{"formula": "tin zinc oxide (SnZnO₂)", "sg": "P1̄", "case": "(001) surface, slab thickness = 4.4 Å", "xc": "HSE06 hybrid DFT", "conduction band minimum below the vacuum level [eV]": 2.69}
{"formula": "scandium copper oxide (ScCuO₂)", "case": "slab cut parallel to the (112̄0) plane, thickness ~10 Å, Al replacing the outermost Sc atoms", "xc": "HSE06 hybrid DFT", "conduction band minimum below the vacuum level [eV]": 2.38}